Computed values

- a Si dangling bond (backed by two C and one N) with Sb in place of the Si near the interface of nitrided SiO2 on 4H-SiC(11-20), 0.7 Å into the 4H-SiC from interface 1: HSE06 hybrid DFT (remark: one site in one model; not checked against measurements) passivation reaction energy (negative if exothermic) exchanging atoms with rhombohedral Sb and Si (Fermi level at mid-gap of 4H-SiC) 0.45 eV
- Si4O5N2 layer on Si(001), Si dangling bond (backed by three Si, a centre of the Pb family) with Sb in place of the Si near the interface, 0.9 angstroms inside the silicon from interface 1: HISS (remark: one site in one model; not checked against measurements) passivation reaction energy (negative if exothermic) exchanging atoms with rhombohedral Sb and Si (Fermi level at mid-gap of Si) -0.43 eV